First-principles data

With SevenNet-l3i5 (machine-learned potential), we obtain for CaRuPtSi2 (I-4m2) a lowest optical phonon frequency at Γ (imaginary shown as negative) of 124.2 1/cm. With vdW-DF3-opt2, we obtain for AlB3N3P (Amm2) a calculated band gap Eg of 0.00 eV. With r2SCAN+D3(BJ), we obtain for SiClF3 (Cmc21) (pressurized to 3 GPa) a CBM effective mass of 0.54 mₑ. Calculations on Ba4Pd (Pm-3m) with HISS yield a B0 of 14 GPa.